Computed values

Se vacancy in freestanding monolayer 1T-ZrSe2 was studied in r²SCAN+rVV10 (remark: depends on the cell's size; not checked against measurements), where its energy of formation when neutral, from solid selenium equals 2.80 eV, its E^f(q = 0) at the Zr-rich limit equals 0.55 eV and its E^f(q = 0) at the Se-rich limit equals 2.80 eV.